formula  symmetry  case  functional  result  lab value
cubic perovskite strontium molybdenum trioxide  -  -  r²SCAN  V/N 12.7 Å³ per atom  -
K2Cu2(SeO3)3  P21/c  -  r2SCAN+U  V/N 14.3 Å³ per atom  -
2H-tungsten(IV) sulfide  #194  -  r2SCAN+rVV10, Reuss's bound at 300 K  Reuss bulk modulus K$_R$ at 300 K (r2SCAN) 37.8 GPa  bulk modulus 61 GPa
Sc$_2$ZrN$_3$  #71  -  phonons alone in PBEsol, at 300 K  electronic mean free path ℓ at T = 300 K 13.6 nm  -
Nd$_6$WO$_{12}$  #148  temperature: 300  r²SCAN  largest eigenvalue of κ$_{lat}$ (r2SCAN, phonon BTE, T = 300 K) 4.51 W/mK; κ$_L$ (avg., isotopically pure, 300 K, r2SCAN-BTE) 3.88 W/mK; four-phonon scattering fraction for heat-carrying modes at 300 K from the Boltzmann transport equation with r2SCAN 6.9 %; Λ$_{50}$ at 300 K (phonon BTE, r2SCAN) 40.5 nm; κ$_{lat}$ along the a axis at 300 K from the phonon Boltzmann equation in r2SCAN 3.54 W/mK; κ$_{lat}$,b (300 K, BTE, r2SCAN) 3.54 W/mK  -
LiNiAsO$_4$  #74  -  r2SCAN+U  E$_{form}$ -1.70 eV per atom  -
K4AgAu  I422  (100) surface  GGA-PBEsol  surface formation energy 0.07 J m-2  -
LaPd$_2$Hg$_3$  #191  (21$\bar{3}$0) surface  r²SCAN  surface formation energy 0.63 J m-2  -